Calculated properties

gas-phase reaction AlMeCl2 + H2O → AlMeCl(OH) + HCl / PBE0-D3(BJ) (remark: not checked against measurements) / reaction enthalpy at 298 K 23.0 kJ/mol / reaction entropy at 298 K and 1 bar -1 J/(mol K)